First-principles data

## amorphous In-Ga-Zn-O (In:Ga:Zn = 2:1:3), O atom (bonded to 1 In, 1 Ga and 3 Zn at 1.90 to 2.50 Å), defect-free, quenched sample 4
HSE06 on r²SCAN geometries results
remark: such values missed their lab check; a learned potential made the glass
¹⁷O QCC (C_Q): 3.57 MHz

## orthorhombic Hf₀.₅Zr₀.₅O₂ capacitor with TiN(111) electrodes and an excess of 5.6 oxygen atoms per nm², Ti atom (bonded to 1 O at 1.92 Å and 4 N at 2.00 to 2.29 Å; bonded to the added N; in the electrode's outer plane that the polarization points away from) at interstitial N (1.4 Å outside the electrode's outer plane that the polarization points away from) in a stack
LAK ΔSCF on r²SCAN geometries results
remark: atoms' shifts narrowly missed their lab check; one small model of the interface; the oxide has a head-to-head domain wall; includes a wider rearrangement of the stack; atoms move off their sites
Ti 2p3/2 core-electron binding energy (CEBE) from the Fermi level, with one-line calibration to experiment: 454.85 eV
ΔBE of Ti 2p (reference: mean line inside the electrode, defect absent): -0.17 eV

## β-Si₃N₄(0001) terminated with 6.0 NH₂ and 6.0 NH groups per nm², reaction N-H* + YCp3 → N-Y(C5H5)2* + CpH (first ligand exchange), 1.50 nm² cell
r²SCAN+rVV10 results
remark: not checked against measurements
adsorption energy prior to reaction (negative values indicate binding): -1.09 eV
ΔE from infinitely separated reactants to infinitely separated products: 0.66 eV
ΔE_rxn (separated reactants → separated products, best site found): 0.35 eV
reaction energy ΔE from non-interacting reactants to adsorbed products, desorption not included: -0.02 eV
desorption energy of the gas-phase product: 0.68 eV

## a-GaZnO (Ga:Zn = 5:1), O atom (bonded to 3 Ga; 2.40 Å from the defect) at an O vacancy holding one H (charge -1; as H on metal; the missing O was bonded to 3 Ga; nearest metals Ga at 1.6 Å, Ga at 1.7 Å, Ga at 2.1 Å, Ga at 3.2 Å and Ga at 3.6 Å)
r²SCAN results
remark: such values missed their lab check; a learned potential made the glass; metals trap two of the electrons
¹⁷O QCC (C_Q): 6.03 MHz
EFG asymmetry parameter η: 0.07

## interstitial H in non-crystalline In-Y oxide of metal ratio In:Y = 5:1
r²SCAN results
remark: a learned potential made the glass; not checked against measurements; leaves out levels buried in the valence band; some of its traps are shallow in r2SCAN, and may ionise in a larger cell
standard deviation over sites of the occupied Kohn-Sham defect level, charge -1, hydroxyl beside two trapped electrons: 0.25 eV

## perovskite BaZrO3 with 1 Y for Zr and 1 Ta for Zr in 8 formula units, lowest arrangement found, stress-free, space group P4/m, pseudocubic axes a ≤ b ≤ c, single domain at 0 K and fixed strain
GGA-PBEsol results
remark: the same calculation in r2SCAN+rVV10 missed its lab check; its force constants are noisier than usual
isotropic average of the static dielectric tensor: 70.1
static dielectric constant ε_0 in the a direction: 80.8
ε_b(0): 80.8
static permittivity ε_c: 48.7

## reaction of the H₂PO₄⁻ anion with Si(OSiH₃)₃–OSiH₃ (model compound for SiO₂) that cleaves the Si–O linkage in water, 3 further explicit waters, etchant at 1 mol/L, associative path
LC-ωPBE-D3(BJ)/SMD//B3LYP-D4 results
remark: this method missed its lab check
maximum Gibbs energy rise from the reactants or any minimum to a later transition state at 25 °C: 52.2 kJ/mol
log10 of the per-bond transition state theory rate in s⁻¹ at 25 °C in 1 M etchant: 3.7

## TiN in Fm-3m, Bi migration by the vacancy mechanism, on N's site, paired with a vacancy of N
r²SCAN results
remark: not checked against measurements
E_b(solute–vacancy), with E_b > 0 for attraction: 0.32 eV

## α-quartz SiO₂(0001) with 9.7 F per nm², after replacing 2.1 O per nm² by 2 F each, reaction O(surface) + 2 HF(g) → 2 F(surface) + H2O(g), 1.44 nm² cell
r²SCAN+rVV10 results
remark: not checked against measurements
mean reaction energy between zero coverage and this coverage: -0.82 eV
average reaction energy from 1.4 per nm² to this coverage: -0.85 eV

## RhAl (rhodium aluminide) in Pm-3m, no. 221, vacancy-mediated Si diffusion, starting from Si on Rh's site and a vacancy of Rh, whose lowest pair has Si moved to Al's site
r²SCAN results
remark: this method missed its lab check; an upper bound
activation energy for diffusion with a frozen-in vacancy concentration: 2.78 eV

## cobalt interstitial in amorphous Zr₂Al₂O₇, charge 0, mean over cells' lowest sites
r²SCAN+rVV10 on r²SCAN geometries results
remark: not checked against measurements; a learned potential made the glass; charge or spin leaves the guest in some cells
incorporation energy with respect to bulk Co: 2.31 eV
E_sol (ref. free Co atom): -2.58 eV

## the third transition state in the aqueous cleavage of the Ti-O bond of Ti(OH)F2-OTi(OH)3 (a cluster model of TiO2) by H3PO4, 3 further explicit waters, etchant at 1 mol/L, a path on which the metal first binds the new group; at this point: 2 H transfers
ωB97M-V/SMD//B3LYP-D4 results
WBI of the Ti–O bond to the leaving group: 0.95
IAO-derived charge of the titanium center: 1.56 e
IAO atomic charge on the departing O atom: -0.75 e

## free-standing (100) slab of polar orthorhombic (Pca21) Hf₀.₅Zr₀.₅O₂ with 6 cation layers, polar axis c, Hf and Zr in alternate planes, 1×2 cell, bare, doped with 1 Ce for Hf per 51 Å² cell, dopants in the second cation layer at the face with the lower vacuum level before doping
r²SCAN on r²SCAN+rVV10 geometries results
remark: the same calculation in r2SCAN+rVV10 missed its lab check
segregation energy of Ce from the film's middle, negative if favorable: -0.065 eV per Ce

## FE Hf₀.₅Zr₀.₅O₂(111) (Pca2_1) between (111)-oriented platinum plates with no voltage across them, 6 cation planes thick, ordered alloy, fcc Pt strained to fit the film, abrupt single-domain model, polarization counted from cubic fluorite, with Nb in place of all the outermost cations and 1/2 O added for each outermost cation at its top interface, polarized toward the top interface, planes counted from the interface that the polarization points away from
r²SCAN+rVV10 results
remark: not checked against measurements; an electrode reconstructed; the film became distorted at an interface
out-of-plane polar shift between the cation and anion sublattices at cation layer 1: 0.12 Å
out-of-plane polar shift between the cation and anion sublattices at cation layer 2: 0.17 Å
out-of-plane polar shift between the cation and anion sublattices at cation layer 3: 0.16 Å
out-of-plane polar shift between the cation and anion sublattices at cation layer 4: 0.17 Å
out-of-plane polar shift between the cation and anion sublattices at cation layer 5: 0.18 Å
out-of-plane polar shift between the cation and anion sublattices at cation layer 6: 0.41 Å

## [La(C₆H₅O₂)(H₂O)₈]2+ cation in aqueous media, tricapped trigonal prismatic, singlet, ligand bound by 1 phenolic O, protonated at phenolic O; ligand, in any protonation state: catecholate
B3LYP-D4/C-PCM with no outer waters results
bond length r(O-H) at the H bearing the most positive charge: 0.970 Å
ZPE correction: 758.6 kJ/mol
ligancy of La: 9

## θ-tantalum nitride, diffusion of the Co_Ta-V_Ta complex, path: the lowest for long-range travel within one plane
RPBE results
remark: a rival form or path lies close; not checked against measurements
activation volume for migration (positive when the barrier increases with pressure): 3.8 Å³
strain derivative of the migration barrier for biaxial strain in the (001) plane (tensile positive): -164 meV/%
lower limit over orientations of the slope of hopping barrier versus tensile strain, uniaxial loading along [100]: -107 meV/%
maximum strain derivative of the migration barrier over orientations, uniaxial stress along [100] (tensile strain positive): 40 meV/%